Calculated properties

Calculations on Be diffusion in bulk fcc Rh with DFT-PBEsol (remark: the same calculation in r2SCAN missed its lab check) yield a migration energy of the substitutional beryllium–rhodium vacancy complex of 1.32 eV and a migration barrier of the Be interstitial or interstitialcy of 2.37 eV.